DFT results

Q: What does RPBE give for Cu ad-cluster of 4 atoms on Cu(111) (without surface reaction) (remark: the same calculation in r2SCAN+rVV10 missed its lab check)?
A: The energy of the heaped or upright form less the flat-lying form is 0.43 eV.

Q: What does HSE06 on r2SCAN+rVV10 geometries give for La(Hf) substitutional point defect at the 180° domain wall with (100) wall plane in FE orthorhombic Pca2_1 HfO2 (defect of charge -1 at (0, 0, 0) in paraelectric parent coordinates, one per 51 Å² of wall, tetragonal pattern unreversed, polar layers unshifted) (remark: not checked against measurements; the wall slides freely from some places; the fixed cell favours places midway through a step; uncorrected for its images' field, which can attract the wall)?
A: The defect–wall interaction energy, with attraction counted as positive is 0.169 eV.

Q: What does scalar-relativistic PBE0 give for an isolated pair of neutral O and Hf atoms (lowest electronic state found, head-on collision, by centre-of-mass energy) (remark: not checked against measurements)?
A: The r_min(E = 300 eV) is 0.672 angstrom, the r_min(E = 1000 eV) is 0.4732 angstrom and the r_min(E = 3000 eV) is 0.3219 angstrom.

Task: estimate the harmonic transition-state theory on optB88-vdW//rev-vdW-DF2 result for the reaction SiI2N(CH3)2* → SiIN(CH3)2* + I* on Si-terminated TiSi(210) (axes b < c < a) (remark: the same calculation in rev-vdW-DF2 missed its lab check on barriers).
Answer: base-10 logarithm of the forward reaction rate constant in s⁻¹ at 200 °C 11.7, base-10 logarithm of the forward reaction rate constant in s⁻¹ at 300 °C 11.8, base-10 logarithm of the forward reaction rate constant in s⁻¹ at 400 °C 11.9 and log10 of the reverse rate coefficient in s⁻¹ per surface site at 300 °C, for unit coverages of the reacting species 10.6

Q: What does ωB97M-V//r2SCAN+rVV10 give for tetrakis(tert-butoxo)hafnium adsorbed on a full inhibitor layer of trimethoxy(propyl)silane (bound by Si(nPr)(OMe)3 + H* → SiC5H13O2* + CH4O; 2.8 per nm²), less one molecule per cell, on amorphous SiO2 with 4.1 OH/nm² (supercell area of 1.45 nm²) (remark: not checked against measurements; crowded by its periodic images; one patch of a glass that a learned potential made; the slab has a lower form)?
A: The E_ads of the molecule (negative = bound) is -1.14 eV.

Task: estimate the ωB97X-D3(BJ) result for gaseous SiPhCl3⁻ (doublet, anion of: trichloro(phenyl)silane).
Answer: Si(center)–C(ligand) distance 1.901 angstrom, smallest silicon–chlorine internuclear separation (central atom to ligand) 2.118 angstrom, largest Si–Cl separation between centre and ligand 2.270 angstrom, minimum C-Si-Cl angle 97 deg, widest angle at silicon between Si–C and Si–Cl bonds 104 deg and smallest Cl–Si–Cl valence angle 96 deg

Q: What does DFT (r2SCAN) give for an O atom (bonded to 1 In and 3 Zn; 3.49 Å from the defect) at interstitial H (charge +1; as a hydroxyl; nearest metals Zn at 2.5 Å, In at 2.6 Å, In at 2.6 Å, Zn at 2.6 Å and Zn at 2.9 Å) in amorphous indium-zinc oxide (1:1 In:Zn) (remark: such values missed their lab check; a learned potential made the glass; includes a lasting rearrangement of the glass)?
A: The ¹⁷O quadrupole coupling C_Q (eQV_zz/h) is 3.39 MHz and the electric field gradient asymmetry parameter is 0.56.

Task: estimate the r2SCAN+rVV10 result for TaF5 adsorbed on hydroxylated anatase TiO2(001) with 4.7 × 10¹⁴ terminal OH per cm² (non-dissociative adsorption, θ = 0.78 nm⁻²) (remark: not checked against measurements; partly dissociated, with a bond stretched by over 18%; the real surface's reconstruction is left out; counts from the monomer, though the vapour can be largely dimers; a bond of the surface opens).
Answer: E_ad (negative values indicate attraction to the surface) -2.30 eV

Q: What does PBE0-D3(BJ)/SMD//B3LYP-D4 with no outer waters give for the aqueous conversion of [Ti(C3H6NO2)(OH)3(H2O)] (distorted octahedral, singlet, ligand bound by 1 amine N and 1 carboxyl O) to [Ti(C3H6NO2)(OH)3] (trigonal bipyramidal, singlet, ligand bound by 1 amine N and 1 carboxyl O) (balanced by liquid water; ligand, in any protonation state: L-alaninate) (remark: not checked against measurements)?
A: The standard-state Gibbs free energy change (25 °C) is 1.4 kJ/mol.

Q: What does ωB97M-V/SMD//B3LYP-D4 with 12 explicit outer waters give for the aqueous complexation reaction [Ru(H2O)6]3+ + C2H4N4 = [Ru(C2H4N4)(H2O)5]3+ + H2O (ligand, in any protonation state: 3-amino-1,2,4-triazole) (remark: this method missed its lab check; the method's mean absolute error on like measurements is 1.8 log units)?
A: The log K for binding at 25 °C is 9.5 and the ΔG° of reaction at 25 °C is -54.4 kJ/mol.

Task: estimate the rev-vdW-DF2 result for BHF(a) → BF(a) + H(a) on the Mo(321) facet (remark: not checked against measurements).
Answer: Δ_rE for separately adsorbed species -0.38 eV

Task: estimate the DLPNO-CCSD(T)/CBS//B3LYP-D4 plus ωB97M-V/SMD solvation result for the aqueous cleavage of the Si-C bond of Si(OH)3-CH2SiH3 (a cluster model of SiC or SiCO) by acid hydrolysis with H3O⁺ (2 further explicit waters, etchant at 1 mol/L, dissociative path) (remark: this method missed its lab check; probably too high, as the hydronium must stay beside the bond).
Answer: Gibbs free energy of the reactant complex relative to the separated reactants at 25 °C 27.6 kJ/mol, G_rel of the first TS (H transfer) at 25 °C, referenced to the free reactants 155.7 kJ/mol, ΔG(IM1) vs. separated reactants (bond intact, 25 °C) 126.2 kJ/mol, ΔG(separated reactants → intermediate 2) at 25 °C (bond cleavage with no replacement) 103.6 kJ/mol, relative Gibbs energy of the third transition state (Si-O bond formation, 25 °C, separated reactants = 0) 120.8 kJ/mol and ΔG of the product complex vs. separated reactants (25 °C) -48.0 kJ/mol